Crystal & Symmetry & Method & Result \\
\hline
triclinic BaBiBS4 & P-1, no. 2 & DFT-r2SCAN & enthalpy of formation -1.11 eV/atom \\
orthorhombic TaCoGe & Pnma, no. 62 & DFT-r2SCAN & bulk modulus K 233 GPa \\